First-principles data

| formula | symmetry | case | functional | remark | maximum change in position of a host atom [Å] |
|---|---|---|---|---|---|
| MgO₇Si₂Zr | C2 | neutral interstitial H (Hᵢ), 33-atom supercell | r2SCAN | - | 0.740 |
| CHfNTi | P4/mmm | neutral C interstitial (Cᵢ), 32-atom supercell | r2SCAN | - | 0.325 |
| Ba₄Nb₃O₁₂Sc | Im-3m | neutral O interstitial (Oᵢ), 40-atom supercell | r2SCAN | - | 1.058 |
| CdIn₄MgO₈ | R3m | neutral In interstitial (Inᵢ), 28-atom supercell | r2SCAN | - | 1.590 |
| AlMgSn₂Sr | I-4m2 | neutral interstitial N (Nᵢ), 45-atom supercell | r2SCAN | - | 0.735 |
| Ca3ZnAl3Sn2 | P31m | neutral Zn interstitial, 27-atom cell | PBEsol | - | 0.601 |
| Ti3TaC2 | R-3m | neutral Xe interstitial, 24-atom cell | r2SCAN | - | 0.361 |
| Hf₂Se₃ | P-31c | neutral Hf interstitial (Hfᵢ), 40-atom supercell | r2SCAN | - | 0.091 |
| LaBSiO5 | P31 | neutral Cu interstitial, 24-atom cell | HSE06 | - | 1.115 |
| BiKMg | P4/nmm | neutral interstitial Ar (Arᵢ), 24-atom supercell | r2SCAN | - | 0.213 |
| AgAlZr | P31m | neutral Ag interstitial (Agᵢ), 27-atom supercell | r2SCAN | - | 1.514 |
| Ba₂O₆PbSc | Fm-3m | neutral interstitial H (Hᵢ), 40-atom supercell | r2SCAN | - | 0.383 |
| LiH3Se2O6 | P1 | neutral Se interstitial, 72-atom cell | HSE06 | - | 1.408 |
| MoReS₈W₂ | Imm2 | neutral Mo-on-W antisite (Mo_W), 24-atom supercell | r²SCAN+rVV10 | doubtful: the cell may not be fully relaxed | 0.013 |
| Bi₂Sb₃TeY₆ | C2/m | neutral Y interstitial (Yᵢ), 36-atom supercell | r2SCAN | - | 0.428 |
| Rh3Al4 | R-3m | neutral H interstitial, 28-atom cell | r2SCAN | - | 0.084 |